Ag6 Al1 Zn1 [P4/mmm] by r²SCAN → density of states at the Fermi energy 0.28 per eV per atom
Ba5 Ga2 In3 Sn1 [P-6m2] by r²SCAN → density of states at the Fermi energy 0.28 per eV per atom
Au1 Bi2 Pd8 [Imm2] by r²SCAN → density of states at the Fermi energy 0.52 per eV per atom
Ni5 Ti7 Zr1 [Imm2] by r²SCAN → density of states at the Fermi energy 1.14 per eV per atom